DFT results

Hf₂Ti₂N₃ (C2/m) was studied in r²SCAN, where its crystal density equals 9.78 g cm⁻³, its energy relative to competing phases equals 0 meV atom⁻¹, its E_coh per atom equals 6.95 eV atom⁻¹ and its electronic DOS g(EF) equals 0.42 per eV per atom.
Within r2SCAN+rVV10, the FeAl₃Si₂(001)/CdZnTe₂(001) [zincblende (100)] interface, coincidence cell 3 is found to have a shortest nearest-neighbor distance across the interface of 2.42 Å and an interface dipole Δ of 0.716 eV.
Within r2SCAN+rVV10, monolayer WTe₂ stacked on monolayer BiITe (remark: unreliable, as it has next to no gap) is found to have an Eb of 14.2 meV/Å^2, a d_int of 3.77 Å and an interface dipole Δ of -0.0531 eV.
Within r2SCAN+rVV10 with HSE06 band edges, BaSb₂O₆(112̄0) with a TaBO₄(110) overlayer is found to have a valence band discontinuity ΔEv (positive if higher in the film) of 0.773 eV and a conduction band discontinuity ΔEc (positive if higher in the film) of 1.20 eV.
the Au(100)/BiInO₃(110) interface was studied in r2SCAN+rVV10 (remark: this method failed a lab check: work of separation), where its interface separation energy equals 0.618 J m-2.
trigonal SiO₂(011̄1) with a Ba₂OTe(001) overlayer was studied in r2SCAN+rVV10 with HSE06 band edges, where its valence band discontinuity ΔEv (positive if higher in the film) equals 5.00 eV and its conduction band discontinuity ΔEc (positive if higher in the film) equals -0.453 eV.
Within r2SCAN+rVV10, C2 Ni5Ge3(100) on P63/mmc PtSn(10-11) is found to have an interface separation energy of 2.78 J m-2, a shortest nearest-neighbor distance across the interface of 2.39 Å and a ΔΦ (film relative to the substrate) of -0.0782 eV.
Within r2SCAN+rVV10, the hexagonal La(0001)/Pr(0001) interface is found to have an interface separation energy of 1.72 J m-2, a shortest nearest-neighbor distance across the interface of 3.60 Å and a ΔΦ (film relative to the substrate) of 0.0115 eV.
Within r2SCAN+rVV10, the LiH(100)/Ba₂ZrO₄(001) interface is found to have an interface separation energy of 0.619 J m-2, a shortest nearest-neighbor distance across the interface of 1.95 Å and an interface dipole Δ of 1.70 eV.
the Ag(100)/4H SiC(101̄0) interface was studied in r2SCAN+rVV10, where its shortest nearest-neighbor distance across the interface equals 2.19 Å and its interface dipole Δ equals -0.847 eV.
Fm-3m Pt(100) on P4/nbm BaAl2Te4(100) was studied in r2SCAN+rVV10 with HSE06 band edges (remark: this method failed a lab check: a barrier's change between two metals on one substrate), where its n-type Schottky barrier height equals 0.987 eV and its p-type Schottky barrier height equals 1.03 eV.
Pm-3m CsPbBr3(110) on P63/mmc MoSe2(0001) was studied in r2SCAN+rVV10, where its interface separation energy equals 0.184 J m-2, its shortest nearest-neighbor distance across the interface equals 3.41 Å and its interface dipole Δ equals 0.112 eV.